Computed values

Within DFT (r2SCAN), CsCl-type AuMg (+1.5% biaxial strain parallel to (001)) is found to have a density of states within about 0.2 eV of the Fermi level of 0.270 states/eV per atom, a mean Fermi velocity of 14.03 10⁵ m/s, an energy relative to the unstrained cell of 1.091 meV/atom and a mean in-plane stress, positive in tension of 0.876 GPa.